{"formula": "AgLaW2Se8", "sg": "I-4", "xc": "PET-OMat-S (machine-learned potential)", "enthalpy of formation [eV per atom]": -0.44}